Computed values

According to DFT-r2SCAN, tetragonal EuZrO2Cl2 (space group P4mm) has a largest atomic spin magnetic moment of 6.430 μ_B.
According to PBE+U, Li2Gd2FeGa8 (space group I4/mmm) has a largest atomic spin magnetic moment of 6.940 μ_B.
At the DFT-PBE level, tetragonal EuPdPtAs2 (space group P4/nmm) (+3% biaxial strain parallel to (001), zero out-of-plane strain) shows a largest atomic spin magnetic moment of 6.514 μ_B, an energy difference ΔE with respect to the unstrained lattice of 19.95 meV/atom and a mean in-plane normal stress in the tension-positive convention of 5.160 GPa.
According to HSE03, monoclinic Bi2RuFeO6 (space group C2/m) (P = 3 GPa) has a largest atomic spin magnetic moment of 4.178 μ_B.
According to DFT-r2SCAN, rhombohedral Mn3Ta4O12F2 (space group R-3m) has a largest atomic spin magnetic moment of 4.640 μ_B.
At the PBE+D3+U level, cubic TmCd (space group Pm-3m) shows a largest atomic spin magnetic moment of 1.385 μ_B.
According to rSCAN, a 2D sheet of CrFeBr6 (under an in-plane biaxial strain of +0.8%) (remark: not the ground state) has a largest atomic spin magnetic moment of 3.910 μ_B.
At the DFT-PBEsol level, corundum V2O3 (under uniaxial strain of +2.4% in the [0001] direction, other dimensions fixed) shows a largest atomic spin magnetic moment of 0.815 μ_B, an energy difference ΔE with respect to the unstrained lattice of 7.176 meV/atom and a stress along the uniaxial loading direction (positive for tension) of 10.08 GPa. As measured, unstrained V2O3 (R-3c) has an ordered moment of 1.2 μB (for V).